DFT results

Crystal	Space group	System	Functional	Theoretical bandgap [eV]
Cs3ZnCl5	I4/mcm	+1% uniaxial strain along [100]	HSE06@PBE	5.85